[r²SCAN+rVV10] N3SO2F (Cc): lattice energy UL = 62.2 kJ mol⁻¹
[r²SCAN+rVV10] monoclinic P4S6 (P21/c): lattice energy UL = 123.3 kJ mol⁻¹
[r²SCAN+rVV10] orthorhombic SeF4 (P212121): lattice energy UL = 71.6 kJ mol⁻¹
[r²SCAN+rVV10] monoclinic C2F6 (C2/m): lattice energy UL = 40.8 kJ mol⁻¹